Simulation summary

RPBE-D3(0) on r2SCAN+rVV10 geometries run on isolated silicon atom on freestanding graphene with a one-ring, six-atom nanopore whose 6 rim carbons are replaced by nitrogen (remark: barely checked against measurements) finished: energy relative to an adatom on the pristine sheet, at its deepest site = -4.30 eV
rev-vdW-DF2 on r2SCAN+rVV10 geometries run on single Pb atom on freestanding 1H-MoSe2 monolayer with one Se vacancy in the top Se layer (remark: the same calculation in r2SCAN+rVV10 missed its lab check) finished: energy at the most stable site relative to an adatom on the pristine sheet = -2.20 eV, energy at the top of the pass-through path measured from the adatom state on the pristine monolayer = 4.17 eV
RPBE on r2SCAN+rVV10 geometries run on one Sn atom on free-standing monolayer 1T-PtSe2 with two Se vacancies, one in each face and as close as they can be (remark: the same calculation in r2SCAN+rVV10 missed its lab check; may not be converged) finished: energy at the most stable site relative to an adatom on the pristine sheet = -1.97 eV